Computed values

Compound & System & Functional & Remark & Result \\
\hline
low-density amorphous InGaZnO4 (5.24 g/cm³) & O atom (bonded to 1 Ga and 2 Zn; 3.37 Å from the defect) at an O vacancy (charge 0; the missing O was bonded to 2 In and 2 Zn; nearest metals In at 2.1 Å, In at 2.1 Å, Zn at 2.5 Å, Zn at 2.6 Å and Ga at 3.7 Å) & LAK on r2SCAN geometries & such values missed their lab check; a learned potential made the glass; includes a lasting rearrangement of the glass & quadrupole coupling C_Q of ¹⁷O 4.48 MHz \\
amorphous In-Ga-Zn oxide (In:Ga:Zn = 2:2:1) & O atom (bonded to 1 In, 1 Ga and 2 Zn; 3.36 Å from the defect) at interstitial H (charge -1; as a hydroxyl; nearest metals In at 2.6 Å, In at 2.6 Å, In at 2.8 Å, Zn at 3.1 Å and In at 3.2 Å) & LAK on r2SCAN geometries & such values missed their lab check; a learned potential made the glass; metals trap two of the electrons, and in HSE06 such forms are almost never as stable as charge +1; includes a lasting rearrangement of the glass & quadrupole coupling C_Q of ¹⁷O 2.94 MHz \\
amorphous multicomponent oxide with In, Ga and Zn cations in a mole ratio of 1:1:4 & O atom (bonded to 1 Ga and 3 Zn; 3.06 Å from the defect) at interstitial H (charge +1; as a hydroxyl; nearest metals Ga at 2.5 Å, Zn at 2.5 Å, Zn at 2.6 Å, Zn at 2.7 Å and In at 2.8 Å) & LAK on r2SCAN geometries & such values missed their lab check; a learned potential made the glass & quadrupole coupling C_Q of ¹⁷O 2.57 MHz \\
amorphous multicomponent oxide with In, Ga and Zn cations in a mole ratio of 10:1:1 & O atom (bonded to 2 In and 1 Zn at 1.94 to 2.06 Å), defect-free, quenched sample 1 & r2SCAN with semicore states & such values missed their lab check; a learned potential made the glass & quadrupole coupling C_Q of ¹⁷O 5.84 MHz \\
amorphous In-Ga-Zn oxide (In:Ga:Zn = 1:3:2) & O atom (neighbours Ga at 1.86 Å (which has 4 O), Ga at 1.92 Å (4 O), Ga at 1.95 Å (3 O); 2.98 Å from the defect) at an O vacancy (charge 0; the missing O was bonded to 2 Ga and 1 Zn; nearest metals Ga at 1.6 Å, Ga at 1.7 Å, Zn at 1.8 Å, Ga at 3.7 Å and Zn at 3.9 Å) & LAK on r2SCAN geometries & such values missed their lab check; a learned potential made the glass & quadrupole coupling C_Q of ¹⁷O 5.42 MHz; field-gradient asymmetry η 0.22 \\
amorphous Ga2O3 & O atom (bonded to 3 Ga at 1.86 to 1.89 Å) (the 3rd highest in coupling of 3 such), defect-free, quenched sample 1 & HSE06 on r2SCAN geometries & such values missed their lab check; a learned potential made the glass & quadrupole coupling C_Q of ¹⁷O 5.63 MHz \\
amorphous In2O3 & O atom (bonded to 3 In; 2.75 Å from the defect) at an O vacancy holding one H (charge +1; as H on metal; the missing O was bonded to 3 In; nearest metals In at 2.1 Å, In at 2.3 Å, In at 3.1 Å, In at 3.7 Å and In at 3.9 Å) & HSE06 on r2SCAN geometries & such values missed their lab check; a learned potential made the glass; includes a lasting rearrangement of the glass & quadrupole coupling C_Q of ¹⁷O 4.61 MHz \\
amorphous multicomponent oxide with In, Ga and Zn cations in a mole ratio of 3:1:2 & O atom (bonded to 3 In and 1 Zn; 3.75 Å from the defect) at interstitial H (charge +1; as a hydroxyl; nearest metals In at 2.6 Å, In at 2.6 Å, In at 2.7 Å, In at 3.1 Å and In at 3.3 Å) & HSE06 on r2SCAN geometries & such values missed their lab check; a learned potential made the glass & quadrupole coupling C_Q of ¹⁷O -1.64 MHz \\
amorphous multicomponent oxide with In, Ga and Zn cations in a mole ratio of 1:2:1 & O atom (bonded to 2 Ga and 1 Zn; 3.22 Å from the defect) at an O vacancy holding two H (charge +2; as one H on metal and a hydroxyl; the missing O was bonded to 1 Ga and 3 Zn; nearest metals Zn at 1.8 Å, Zn at 1.9 Å, Zn at 2.1 Å, Ga at 2.4 Å and In at 3.4 Å) & HSE06 on r2SCAN geometries & such values missed their lab check; a learned potential made the glass & quadrupole coupling C_Q of ¹⁷O 5.19 MHz \\
amorphous multicomponent oxide with In, Ga and Zn cations in a mole ratio of 5:1:6 & O atom (bonded to 4 Zn; 3.01 Å from the defect) at interstitial H (charge -1; as a hydroxyl; nearest metals In at 2.6 Å, Zn at 2.6 Å, In at 2.7 Å, Zn at 2.7 Å and In at 2.8 Å) & r2SCAN & such values missed their lab check; a learned potential made the glass; the structure isn't a minimum in HSE06; it may ionize in a larger cell; metals trap two of the electrons, and in HSE06 such forms are almost never as stable as charge +1 & quadrupole coupling C_Q of ¹⁷O -2.59 MHz; field-gradient asymmetry η 0.28 \\
amorphous indium gallium oxide with an atomic In:Ga ratio of 1:2 & O atom (bonded to 2 In and 1 Ga; 1.96 Å from the defect) at an O vacancy (charge +2; the missing O was bonded to 1 In and 2 Ga; nearest metals Ga at 1.8 Å, Ga at 2.2 Å, In at 2.7 Å, Ga at 3.5 Å and Ga at 3.5 Å) & r2SCAN & such values missed their lab check; a learned potential made the glass; includes a lasting rearrangement of the glass & quadrupole coupling C_Q of ¹⁷O 5.49 MHz; field-gradient asymmetry η 0.49 \\
amorphous In-Ga-Zn oxide (In:Ga:Zn = 2:1:1) & O atom (bonded to 1 In and 2 Ga at 1.86 to 2.19 Å) (the lower in coupling of 2 such), defect-free, quenched sample 6 & HSE06 on r2SCAN geometries & such values missed their lab check; a learned potential made the glass & quadrupole coupling C_Q of ¹⁷O 4.14 MHz \\
amorphous gallium zinc oxide with an atomic Ga:Zn ratio of 1:2 & O atom (neighbours Ga at 1.87 Å (which has 4 O), Zn at 1.97 Å (4 O), Zn at 2.02 Å (4 O), Zn at 2.05 Å (4 O); 3.07 Å from the defect) at an O vacancy holding one H (charge +1; as H on metal; the missing O was bonded to 4 Zn; nearest metals Zn at 1.8 Å, Zn at 2.0 Å, Zn at 2.5 Å, Zn at 3.0 Å and Ga at 3.0 Å) & LAK on r2SCAN geometries & such values missed their lab check; a learned potential made the glass & quadrupole coupling C_Q of ¹⁷O 1.88 MHz; field-gradient asymmetry η 0.29 \\
amorphous Ga-Zn oxide (Ga:Zn = 2:1) & O atom (bonded to 2 Ga and 1 Zn; 2.64 Å from the defect) at an O vacancy holding one H (charge +1; as H on metal; the missing O was bonded to 3 Ga; nearest metals Ga at 1.9 Å, Ga at 2.4 Å, Ga at 2.6 Å, Ga at 3.0 Å and Zn at 3.3 Å) & r2SCAN & such values missed their lab check; a learned potential made the glass; includes a lasting rearrangement of the glass & quadrupole coupling C_Q of ¹⁷O 4.82 MHz; field-gradient asymmetry η 0.52 \\
amorphous In-Ga-Zn oxide (In:Ga:Zn = 4:1:1) & O atom (bonded to 1 In, 1 Ga and 2 Zn; 3.65 Å from the defect) at an O vacancy (charge +2; the missing O was bonded to 3 In and 1 Zn; nearest metals In at 2.3 Å, In at 2.4 Å, In at 2.4 Å, Zn at 2.7 Å and Ga at 3.6 Å) & r2SCAN & such values missed their lab check; a learned potential made the glass; includes a lasting rearrangement of the glass & quadrupole coupling C_Q of ¹⁷O -2.62 MHz; field-gradient asymmetry η 0.59 \\
amorphous multicomponent oxide with In, Ga and Zn cations in a mole ratio of 1:3:6 & O atom (bonded to 1 In, 2 Ga and 1 Zn at 1.86 to 2.46 Å), defect-free, quenched sample 4 & r2SCAN with semicore states & such values missed their lab check; a learned potential made the glass & quadrupole coupling C_Q of ¹⁷O 2.61 MHz \\
amorphous indium gallium oxide with an atomic In:Ga ratio of 1:5 & O atom (bonded to 3 Ga; 2.54 Å from the defect) at an O vacancy holding one H (charge +1; as H on metal; the missing O was bonded to 3 Ga; nearest metals Ga at 1.8 Å, Ga at 1.8 Å, Ga at 2.2 Å, Ga at 3.5 Å and Ga at 3.9 Å) & HSE06 on r2SCAN geometries & such values missed their lab check; a learned potential made the glass & quadrupole coupling C_Q of ¹⁷O 6.28 MHz \\
amorphous multicomponent oxide with In, Ga and Zn cations in a mole ratio of 2:1:2 & O atom (bonded to 3 In at 2.05 to 2.10 Å), defect-free, quenched sample 3 & r2SCAN with semicore states & such values missed their lab check; a learned potential made the glass & quadrupole coupling C_Q of ¹⁷O 6.67 MHz \\
amorphous indium gallium oxide with an atomic In:Ga ratio of 1:1 & O atom (bonded to 3 Ga; 2.87 Å from the defect) at an O vacancy holding one H (charge +1; as H on metal; the missing O was bonded to 2 In and 1 Ga; nearest metals Ga at 1.7 Å, In at 2.1 Å, In at 2.8 Å, Ga at 3.1 Å and Ga at 3.2 Å) & LAK on r2SCAN geometries & such values missed their lab check; a learned potential made the glass & quadrupole coupling C_Q of ¹⁷O 4.96 MHz \\
amorphous In-Zn oxide (In:Zn = 1:5) & O atom (bonded to 4 Zn; 3.27 Å from the defect) (the lower in coupling of 2 such) at an O vacancy (charge +2; the missing O was bonded to 4 Zn; nearest metals Zn at 1.9 Å, Zn at 2.3 Å, Zn at 2.3 Å, Zn at 2.6 Å and Zn at 3.1 Å) & HSE06 on r2SCAN geometries & such values missed their lab check; a learned potential made the glass & quadrupole coupling C_Q of ¹⁷O -1.90 MHz \\
amorphous indium zinc oxide with an atomic In:Zn ratio of 1:1 & O atom (bonded to 3 In and 1 Zn at 1.96 to 2.34 Å), defect-free, quenched sample 4 & LAK on r2SCAN geometries & such values missed their lab check; a learned potential made the glass & quadrupole coupling C_Q of ¹⁷O 2.77 MHz \\
amorphous multicomponent oxide with In, Ga and Zn cations in a mole ratio of 5:1:3 & O atom (bonded to 3 In; 2.22 Å from the defect) at an O vacancy (charge +2; the missing O was bonded to 4 In; nearest metals In at 2.2 Å, In at 2.4 Å, In at 2.4 Å, In at 2.4 Å and Zn at 3.6 Å) & r2SCAN & such values missed their lab check; a learned potential made the glass & quadrupole coupling C_Q of ¹⁷O 5.73 MHz; field-gradient asymmetry η 0.41 \\
amorphous multicomponent oxide with In, Ga and Zn cations in a mole ratio of 1:1:2 & O atom (bonded to 1 In and 2 Zn; to 1 In and 3 Zn without the defect; 2.52 Å from the defect) at an O vacancy holding one H (charge +1; as H on metal; the missing O was bonded to 2 In and 2 Zn; nearest metals In at 1.9 Å, Zn at 2.5 Å, In at 2.6 Å, Zn at 3.0 Å and Zn at 3.4 Å) & HSE06 on r2SCAN geometries & such values missed their lab check; a learned potential made the glass & quadrupole coupling C_Q of ¹⁷O 3.92 MHz \\